Calculated properties

We ran r²SCAN+SOC on SiC2As4 in Pn-3m and found that its heat of formation is 1.72 eV/atom.
When C2 V1 Zr1 in P6<sub>3</sub>/mmc, no. 194 is calculated with MACE-MPA-0 (machine-learned potential) (remark: doubtful: it relaxed to a cell whose proportions differ from the given one's by over 8%), the heat of formation is -0.59 eV/atom.